First-principles data

Calculations on Sn2WO4 in P42/mcm with r2SCAN+rVV10 yield a cell volume per atom of 17 Å³/atom.
Calculations on SrLa2ZnO5 in P4/ncc with DFT (r2SCAN) yield an E_form of -3.0 eV atom⁻¹.
With r2SCAN+U, we obtain for Cu3WO5 in Pmmm a maximum on-site magnetic moment of 0.54 Bohr magnetons, a μ_0M_s of 0.00 T, an absolute value of the spin polarization at E_F of 0.00 % and an energy gain of the FM state over the most stable alternative spin configuration of -9 meV per magnetic atom.
Calculations on RhZn3Sb3 in Pm with r2SCAN+rVV10 yield a cell volume per atom of 21 Å³/atom.
With DFT (r2SCAN), we obtain for Sr3GdAl8O16 in P21 a maximum on-site magnetic moment of 6.97 Bohr magnetons, a μ_0M_s of 0.00 T and an energy gain of the FM state over the most stable alternative spin configuration of -64 meV per magnetic atom.
With DFT (r2SCAN), we obtain for NiPd2 in P4/mmm a maximum on-site magnetic moment of 1.04 Bohr magnetons, a μ_0M_s of 0.45 T, an absolute value of the spin polarization at E_F of 71 % and an energy gain of the FM state over the most stable alternative spin configuration of 10 meV per magnetic atom.
With DFT (r2SCAN), we obtain for VRu2Ir in Cmcm an E_form of -0.3 eV atom⁻¹.
Calculations on Na4Cd2Bi2O in I4/mmm with r2SCAN+rVV10 yield a shear modulus G of 21 GPa and an E-modulus of 51 GPa.
Calculations on AuAl2TiS5 in Pc with r2SCAN+rVV10 yield a cell volume per atom of 19 Å³/atom.
Calculations on Nb2FeCo in Cm with DFT (r2SCAN) (remark: the magnetic order is undecided) yield a maximum on-site magnetic moment of 2.72 Bohr magnetons, a μ_0M_s of 0.53 T, an absolute value of the spin polarization at E_F of 5 % and an energy gain of the FM state over the most stable alternative spin configuration of 2 meV per magnetic atom.
Calculations on MgCo2Ga in Fm-3m with DFT (r2SCAN) yield a magnetic moment per atom of 0.0 μB/atom.
Calculations on BiSi2O4 in P2221 with r2SCAN+rVV10 yield a ρ of 4.58 g cm⁻³, an E_compound − E_competing phases of 52 meV per atom, an E_coh of 5.93 eV atom⁻¹ and a density of states at the Fermi level of 0.00 per eV per atom.